Calculated properties

Crystal, Space group, Case, Theory, Remark, Result, experimental value
chalcopyrite CuGaS2, I-42d, "Ge substituting for Ga, 1 in 8", SevenNet-l3i5 (machine-learned potential), -, substitution energy 1.36 eV, -
Nb5V, C2/m, "(110) slab, t_film = 12.2 Å", LDA, doubtful: it includes the strain energy of another functional's geometry, surface energy 2.82 J/m², -
CuZnAs, P63mc, -, GGA-PBEsol, -, elastic constant C33 99.65 GPa; elastic constant C44 17.27 GPa; Poisson's ratio (Hill average) 0.344; longitudinal speed of sound in a polycrystal 4.302 km/s; transverse speed of sound in a polycrystal 2.099 km/s; elastic Debye temperature 270.6 K, -
Ge3AsP2, C2/m, "two-dimensional structure, layer count 2", HSE06+D3(BJ), -, calculated band gap 1.72 eV, -
AgPbSeF, P4/nmm, "neutral V(Se), 32-atom supercell", vdW-DF-cx, -, calculated widest gap near the Fermi level 0.671 eV; calculated gap between filled and empty levels 0.671 eV, -
antifluorite Li2O, -, "Sn(Li), 6.25% Sn substitution", HSE, -, calculated widest gap near the Fermi level 1.154 eV; calculated gap between filled and empty levels 1.035 eV; net spin moment of the cell 0.999 μB; largest spin moment on one atom 0.341 μB, undoped Li2O (Fm-3m): band gap = 8.0 eV (single crystal)
ScNiP, Pnma, "(001) slab, t_film = 14.0 Å", WC, doubtful, work function 2.42 eV, -
ordered Mg0.5Zn0.5O, I41/amd, "(001) slab, t_film = 10.6 Å", HSEsol, -, electron affinity 2.60 eV, -